Q: What does r2SCAN meta-GGA give for hexagonal Ga₁₉Pt₈Sc₃ [P6₃/mmc]?
A: The net magnetization is 0.00 μB/atom.

Q: What does Boltzmann equation in r2SCAN give for monoclinic CdCu₂GeSSe₃ [Cm]?
A: The proportion of κL due to wave-like phonon tunnelling at 300 K (Boltzmann equation, r2SCAN) is 2.60 %, the ratio of maximum to minimum directional lattice thermal conductivity at 300 K from the Boltzmann transport equation with the r2SCAN functional is 1.21, the lowest directional κL at 300 K (r2SCAN, phonon BTE) is 3.64 W m⁻¹ K⁻¹, the mean ratio of phonon line width to phonon frequency at 300 K (DFT-BTE, r2SCAN) is 3.57 % and the average lattice thermal conductivity at 300 K (r2SCAN) is 4 W m⁻¹ K⁻¹.

Task: estimate the r2SCAN meta-GGA result for orthorhombic AuK₂P [Cmcm].
Answer: rigidity modulus 11 GPa and elastic modulus (E) 30 GPa

Q: What does r2SCAN meta-GGA give for triclinic Ca₆N₁₄Ta₇ [P1̄]?
A: The ρ_calc is 8.47 g/cm3, the formation energy ΔEcp relative to the most competing phases is 12 meV/atom, the cohesive energy is 6.43 eV atom⁻¹ and the density of states at the Fermi energy is 0.24 per eV per atom.

Task: estimate the r2SCAN meta-GGA result for trigonal C₃Cl₈Hf₄V₃ [P3̄m1].
Answer: E_f -1.55 eV atom⁻¹

Q: What does r2SCAN+rVV10 give for monoclinic PbS₂ [C2/c]?
A: The rigidity modulus is 15 GPa and the elastic modulus (E) is 40 GPa.

Task: estimate the r2SCAN+rVV10 result for orthorhombic InSSb [Pnma].
Answer: E_f -0.44 eV atom⁻¹

Task: estimate the BSE on r2SCAN result for trigonal F₃N [P3̄].
Answer: F K-edge linear dichroism 2.97 Mb and energy of the first F K-edge peak below the conduction band minimum (BSE) 8.6 eV

Task: estimate the PET-OMat, anharmonic (SCPH), on a structure that the potential relaxed and DFT didn't result for monoclinic Bi₂PSn₂Te₄Tl [Cm] (temperature: 300).
Answer: anharmonicity measure σ^A at 300 K without zero-point motion (SCPH, machine-learned potential) 0.37

Task: estimate the HSE06 hybrid DFT result for hexagonal antiperovskite Ba₃BiN.
Answer: calculated band gap Eg 1.45 eV

Q: What does r2SCAN+rVV10 give for orthorhombic In₃S₃Tl [Pnnm]?
A: The rigidity modulus is 20 GPa and the elastic modulus (E) is 51 GPa.

Task: estimate the Boltzmann equation in PET-MAD, on a structure that the potential relaxed and DFT didn't result for orthorhombic Mg₂O₄Si [Pnma] (temperature: 300).
Answer: orientationally averaged κph at T = 300 K from the BTE with MLIP force constants 10.10 W m⁻¹ K⁻¹, κL along the highest-κL direction (BTE, MLIP, 300 K) 13.44 W m⁻¹ K⁻¹, LTC in the most thermally resistive direction at 300 K from the phonon Boltzmann equation with MLIP force constants 5.32 W m⁻¹ K⁻¹, κL,max/κL,min at 300 K (MLIP, BTE) 2.53, MLIP-BTE average κ_lat at 300 K with no isotope scattering 10.24 W m⁻¹ K⁻¹ and mode-averaged relative phonon linewidth ⟨Γ/ω⟩ (MLFF + BTE, 300 K) 1.28 %
As measured, it has a thermal conductivity of 5.12 W/(m K) (forsterite, average over directions).

Q: What does r2SCAN meta-GGA give for rhombohedral AsCu₃Re₆S₇Te₃Zn [R3c]?
A: The bulk modulus K is 43 GPa.

Task: estimate the HSE06 hybrid DFT result for triclinic Sr₂RuC₁₈H₁₈Br₆ [P1̄].
Answer: calculated minimum vertical gap between the valence and conduction bands 3.08 eV and calculated band gap with SOC 2.94 eV

Task: estimate the r2SCAN meta-GGA result for the (101) surface of WCoB [Pnma] (no spin).
Answer: surface energy γ 3.98 J m⁻²

Q: What does r2SCAN meta-GGA give for monoclinic O₃₈TiW₁₈ [C2/m]?
A: The bulk modulus K is 281 GPa.